First-principles data

HSE06 hybrid DFT run on Ag2 Au1 F6 Ga1 in C2/m, monoclinic, (010) slab, 8.5 Å film finished: mean nearest-neighbor separation = 1.990 Å, distance between the top and bottom atomic planes of the slab = 7.081 Å, shortest interatomic distance d_min = 1.860 Å
MS0 run on Cd1 Cu2 Se2 Sn1 Te2 in Fmm2, orthorhombic finished: DOS near EF (about ±0.4 eV) = 0.132 states/eV per atom